DFT results

Crystal  System  Functional  Remark  Result
gaseous MoF5(OH)⁻  doublet, anion of: pentafluoro(hydroxo)molybdenum  ωB97X-D3(BJ)  -  maximum Hirshfeld spin population on a single F atom 0.06; spin population (Hirshfeld) of the hydroxido ligand 0.04
gaseous NbF5(AsH3)⁻  doublet, anion of: (arsine)pentafluoroniobium  ωB97X-D3(BJ)  -  maximum Hirshfeld spin population on a single F atom 0.06; Hirshfeld spin population on the arsine ligand 0.04
gaseous ZrF4(NMe3)⁻  doublet, anion of: tetrafluoro(trimethylamine)zirconium  ωB97X-D3(BJ)  the ion is at best metastable  maximum Hirshfeld spin population on a single F atom 0.04; Hirshfeld spin population on the trimethylamine ligand 0.08
gaseous GaF3(NCMe)⁺  doublet, cation of: (acetonitrile)trifluorogallium  ωB97X-D3(BJ)  -  maximum Hirshfeld spin population on a single F atom 0.51; Hirshfeld spin population on the acetonitrile ligand 0.00
gaseous WF5(NEtMe)⁻  doublet, anion of: (ethylmethylamido)pentafluorotungsten  ωB97X-D3(BJ)  -  maximum Hirshfeld spin population on a single F atom 0.05; spin population on the NMeEt fragment from Hirshfeld analysis 0.03
gaseous TaF4Cl⁺  doublet, cation of: chlorotetrafluorotantalum  ωB97X-D3(BJ)  -  maximum Hirshfeld spin population on a single F atom 0.01; Cl Hirshfeld spin population 0.97
gaseous WF5(SMe)⁻  doublet, anion of: pentafluoro(methanethiolato)tungsten  ωB97X-D3(BJ)  -  maximum Hirshfeld spin population on a single F atom 0.05; Hirshfeld spin population on the methanethiolato ligand 0.04
gaseous CF3CF=CHF⁻  doublet, anion of: (Z)-1,2,3,3,3-pentafluoropropene  ωB97X-D3(BJ)  the ion is twisted about the double bond; the ion is at best metastable  maximum Hirshfeld spin population on a single F atom 0.09; sum of Hirshfeld atomic spin populations over the CH group 0.49; lowest Hirshfeld spin population on one C atom that bears no H 0.05; highest Hirshfeld spin population on one C atom that bears no H 0.28
gaseous WF5(OiPr)⁻  doublet, anion of: pentafluoro(isopropoxo)tungsten  ωB97X-D3(BJ)  -  maximum Hirshfeld spin population on a single F atom 0.05; OiPr spin population (Hirshfeld) 0.00
gaseous c-C3F6O⁺  doublet, rearranged, cation of: hexafluoropropylene oxide  ωB97X-D3(BJ)  -  maximum Hirshfeld spin population on a single F atom 0.14; lowest Hirshfeld spin population on a single C atom 0.03; maximum Hirshfeld spin population on a single C atom 0.66; O Hirshfeld spin population 0.06
gaseous WF5(OSiMe3)⁻  doublet, anion of: pentafluoro(trimethylsiloxo)tungsten  ωB97X-D3(BJ)  -  maximum Hirshfeld spin population on a single F atom 0.06; Hirshfeld spin population on the trimethylsiloxo ligand 0.00
gaseous ZrF4(NHMe2)⁻  doublet, anion of: (dimethylamine)tetrafluorozirconium  ωB97X-D3(BJ)  the ion is at best metastable  maximum Hirshfeld spin population on a single F atom 0.04; Hirshfeld spin population on the dimethylamine ligand 0.09
gaseous CF3COF⁻  doublet, anion of: trifluoroacetyl fluoride  ωB97X-D3(BJ)  -  maximum Hirshfeld spin population on a single F atom 0.07; lowest Hirshfeld spin population on a single C atom 0.10; maximum Hirshfeld spin population on a single C atom 0.49; O Hirshfeld spin population 0.30
gaseous NbF5(PH3)⁻  doublet, anion of: pentafluoro(phosphine)niobium  ωB97X-D3(BJ)  -  maximum Hirshfeld spin population on a single F atom 0.06; integrated Hirshfeld spin density on the phosphine ligand 0.06
gaseous C2F5Cl⁻  doublet, much stretched, anion of: chloropentafluoroethane  ωB97X-D3(BJ)  -  maximum Hirshfeld spin population on a single F atom 0.06; lowest Hirshfeld spin population on a single C atom 0.05; maximum Hirshfeld spin population on a single C atom 0.53; Cl Hirshfeld spin population 0.27
gaseous ZrF4(PMe3)⁺  doublet, cation of: tetrafluoro(trimethylphosphine)zirconium  ωB97X-D3(BJ)  -  maximum Hirshfeld spin population on a single F atom 0.02; Hirshfeld spin population of coordinated trimethylphosphine 0.88
gaseous c-C3F6O⁻  doublet, rearranged, anion of: hexafluoropropylene oxide  ωB97X-D3(BJ)  -  maximum Hirshfeld spin population on a single F atom 0.12; lowest Hirshfeld spin population on a single C atom 0.04; maximum Hirshfeld spin population on a single C atom 0.65; O Hirshfeld spin population 0.03
gaseous NbF5(NH3)⁻  doublet, anion of: amminepentafluoroniobium  ωB97X-D3(BJ)  -  maximum Hirshfeld spin population on a single F atom 0.06; Hirshfeld spin population of the ammine ligand 0.03
gaseous C2F5COF⁻  doublet, anion of: pentafluoropropionyl fluoride  ωB97X-D3(BJ)  -  maximum Hirshfeld spin population on a single F atom 0.07; lowest Hirshfeld spin population on a single C atom 0.03; maximum Hirshfeld spin population on a single C atom 0.47; O Hirshfeld spin population 0.30
gaseous TiF3(NH3)  name: amminetrifluorotitanium  ωB97X-D3(BJ)  -  maximum Hirshfeld spin population on a single F atom 0.05; Hirshfeld spin population of the ammine ligand 0.03
gaseous SiF3(NH3)  name: amminetrifluorosilicon  ωB97X-D3(BJ)  -  maximum Hirshfeld spin population on a single F atom 0.09; Hirshfeld spin population of the ammine ligand 0.15
gaseous WF5(SH)⁻  doublet, anion of: pentafluoro(sulfanyl)tungsten  ωB97X-D3(BJ)  -  maximum Hirshfeld spin population on a single F atom 0.07; Hirshfeld spin population on the sulfanyl ligand 0.04
gaseous InF3(NCMe)⁺  doublet, cation of: (acetonitrile)trifluoroindium  ωB97X-D3(BJ)  -  maximum Hirshfeld spin population on a single F atom 0.51; Hirshfeld spin population on the acetonitrile ligand 0.00